First-principles data

tetragonal K2CaH2Br2 (No. 123) / SevenNet-0+D3(BJ) (machine-learned potential) / frequency of the lowest Γ-point optical mode (negative values denote imaginary frequencies) 36.44 cm-1